DFT results

gas-phase reaction CH3CH2SH + Si(OCH3)(OSiH3)3 → Si(OH)(OSiH3)3 + CH3CH2SCH3, second reactant: a molecular model of a methoxy group; surface modeled: silica; r2SCAN-D4//ωB97X-D3(BJ) (remark: not checked against measurements); reaction enthalpy ΔH$_{r}$ (298 K) -44.7 kJ mol⁻¹
bimolecular gas-phase insertion step SiCl$_{2}$ + RhCl(CO)$_{2}$ → Rh(SiCl$_{3}$)(CO)$_{2}$; ωB97M-V//ωB97X-D3(BJ) (remark: this method missed its lab check on transition metals' reaction enthalpies); reaction enthalpy ΔH$_{r}$ (298 K) -218.9 kJ mol⁻¹; ΔG of reaction at 100 °C and 1 bar -151.0 kJ mol⁻¹; ΔG of reaction at 200 °C and 1 bar -132.1 kJ mol⁻¹; ΔG of reaction at 300 °C and 1 bar -113.3 kJ mol⁻¹; ΔG of reaction at 400 °C and 1 bar -94.6 kJ mol⁻¹
the gas-phase reaction Si(CH3)2(N(CH3)2)2 + Si(O)(OSiH3)3 → Si(CH3)2(N(CH3)2)(N(CH2)(CH3)) + Si(OH)(OSiH3)3, second reactant: a molecular model of a non-bridging oxygen, which is an Si-O radical; surface modeled: silica; ωB97M-V//ωB97X-D3(BJ) (remark: not checked against measurements); reaction enthalpy ΔH$_{r}$ (298 K) -130.3 kJ mol⁻¹; ΔG of reaction at 100 °C and 1 bar -132.0 kJ mol⁻¹; ΔG of reaction at 200 °C and 1 bar -133.3 kJ mol⁻¹; ΔG of reaction at 300 °C and 1 bar -134.9 kJ mol⁻¹; ΔG of reaction at 400 °C and 1 bar -136.7 kJ mol⁻¹
gas-phase reaction CH3CHCCCH2 → CH2CCCH + CH3; r2SCAN+rVV10//PBE0-D3(BJ) (remark: not checked against measurements); heat of reaction, ΔH, at 298 K 322.9 kJ mol⁻¹